DFT results

aluminum orthoniobate (P2/c, No. 13) by r²SCAN → total (electronic + ionic) dielectric constant 22.1; vs experiment: AlNbO4 (C2/m): static permittivity = 12 (ceramic, microwave frequency)
BaHg₃Pb₃ (R3m, No. 160) by r²SCAN → cell volume per atom 31.3 Å3/atom
LiAuSe (Cmcm, No. 63) by r2SCAN+rVV10 (remark: without LO-TO splitting) → highest-frequency Γ mode without LO–TO splitting 386 cm-1
vacancy-ordered double perovskite cesium hexaiodohafnate by r2SCAN+rVV10, averaged at 300 K → avg. mh* 1.11 mₑ
Y₄HgTe₃ (Pm3̄m, No. 221) by r2SCAN+rVV10 → cell volume per atom 28.7 Å3/atom
K₂NbVO₆ (Amm2, No. 38) by r²SCAN → total magnetic moment per atom 0.00 μB/atom
CaAl₂P₂ (P6₃/mmc, No. 194) by r²SCAN → r2SCAN electronic dielectric constant 9.13
CaAu₂ (Imma, No. 74) by r2SCAN+rVV10 → largest plasma energy ħω_p along any direction 5.90 eV, range of the plasma energy ħω_p over all directions (highest minus lowest) 1.32 eV